- a Ge dangling bond (backed by three O) with added F near the interface of GeO2 on Ge(110), 2.0 Å into the amorphous GeO2 from interface 2: HSE06 (remark: one site in one model) net spin moment (charge state 0) 0.00 μB, length of the F atom's shortest bond, to Ge (charge state 0) 1.715 Å, intrinsic atomic orbital (IAO) charge of the F atom (charge state 0) -0.52 e
- amorphous Ga-Zn oxide (Ga:Zn = 5:1), Ga atom (bonded to 4 O; 2.42 Å from the defect) at interstitial H (charge -1; as a hydroxyl; nearest metals Ga at 2.3 Å, Ga at 2.4 Å, Ga at 2.6 Å, Zn at 2.7 Å and Ga at 3.1 Å): r²SCAN (remark: such values missed their lab check; a learned potential made the glass; metals trap two of the electrons) quadrupole coupling C_Q of ⁷¹Ga 9.1 MHz, field-gradient asymmetry η 0.68